Simulation summary

compound, symmetry, case, method, remark, surface formation energy [J/m2]
Ti2Ni21B6, Fm-3m, "(111) surface, another cut", DFT-r2SCAN, -, 2.48
AgGaSe₃Zn, "C222, #21", (001) face, r²SCAN+rVV10, perhaps lowered by a distortion, 0.53
Y2CdGe2, P4/mbm, (310) surface, DFT-r2SCAN, -, 1.13
S₂TlY₄, "Cmcm, #63", (130) face, r²SCAN+rVV10, -, 1.02
Ca₂OP₂Sr₂, "I4/mmm, #139", (001) face, r²SCAN+rVV10, -, 0.65
GaMnNi₂, "Fm-3m, #225", (111) face, DFT-r2SCAN, -, 1.93
HfTa2C3, Immm, (010) surface, r²SCAN+rVV10, -, 2.12
MgAl10O16, Cm, (010) surface, DFT-r2SCAN, -, 1.93